formula, symmetry, functional, remark, magnetic moment [μB per atom]
Zr2BBr2, P-3m1, DFT (PBE), -, 0.00
RaBaPo2, Fd-3m, DFT (r2SCAN), -, 0.00
Pb2TaMoO6, C2/m, r2SCAN+U, -, 0.00
Tl4PbSe3, P4/ncc, r2SCAN+rVV10, -, 0.00
BaB2C6, P6/mmm, DFT (r2SCAN), -, 0.00
CaPtSi, Pnma, DFT (PBE), -, 0.00
Cs2Au4Si, F-43m, DFT (PBE), -, 0.00
Th2Pd2Sn, Immm, DFT (r2SCAN), -, 0.00
EuTaO2N, Pmma, DFT (r2SCAN), -, 1.39
Li3Cu2Cr5Se10, R3m, r2SCAN+rVV10, the magnetic order is undecided, 0.75
HgInAlTe4, I-4, DFT (r2SCAN), -, 0.00
K5Ni2F12, R3m, r2SCAN+U, -, 0.16
MnTi6TeO16, Pmmm, r2SCAN+U, -, 0.00
BaRh2Pb, R-3m, DFT (r2SCAN), -, 0.00
Na4AgTeO6, C2/m, DFT (r2SCAN), -, 0.00
Li2MgSnS4, Pmn2_1, r2SCAN+rVV10, -, 0.00